DFT results

| compound | space group | case | functional | remark | result |
|---|---|---|---|---|---|
| Zn2PdTi(110) slab | F-43m | 6.5 Å film | PBEsol | - | γ_surf 1.74 J/m^2 |
| Mg4RbSb3 | P4/mmm | neutral interstitial Rb (Rb_i), 32-atom cell, from the pure elements | r2SCAN | - | ΔE_f 1.17 eV |
| L12 Pt3Ti | Pm-3m | substitutional Sn on the Ti site (Sn_Ti), 25% Sn | r2SCAN+D3(BJ) | - | electronic density of states near the Fermi level (within about 0.4 eV) 0.445 states/eV per atom |
| La3Co2Ni4 | C2/m | (010) surface, 4.0 Å film | r2SCAN | - | electronic density of states near the Fermi level (within about 0.2 eV) 0.678 states/eV per atom; spin polarization P close to the Fermi level -14.12 %; largest single-site spin moment (m_max) 1.821 μ_B |
| Nb2ZrHfSi2 | I4mm | substitutional Bi on the Si site (Bi_Si) (next to 4 Hf, 4 Nb and 1 Zr), 1 in 10 | HSE06 | - | electronic density of states near the Fermi level (within about 0.4 eV) 0.356 states/eV per atom |
| Al4InLa5 | P4/mmm | substitutional Pb on the Al site (Pb_Al) (site 2 of 2), 1 in 16 | r2SCAN | - | lattice parameter a 3.831 Å; cell parameter along the c axis 19.48 Å; doped-site bond distance d_avg, averaged over the 8 nearest neighbours 3.386 Å; ΔV/V (per-atom volumes) 0.794 % |
| Bi5S7 | C2/m | neutral S vacancy (site 2 of 4), 36-atom cell, S-rich | PBEsol | - | ΔE_f 0.92 eV |
| Sc4RhNi2 | R-3m | neutral Ni interstitial, 28-atom cell | OFR2 | - | electronic density of states near the Fermi level (within about 0.4 eV) 0.621 states/eV per atom |
| AgCu3Cs4O4 | Fmm2 | - | LDA | doubtful | orientationally averaged effective hole mass (harmonic average) 3.192 m_e |
| ZnCd3S4(11-20) slab | R3m | 8.1 Å film | PBEsol | - | calculated smallest direct gap 1.799 eV |
| CuIrBa | C2/m | - | r2SCAN | - | cell volume per atom 24.5 Å³/atom |
| Al2AgV(110) slab | P4/mmm | 3.9 Å film | HSE06 | - | WF 4.06 eV |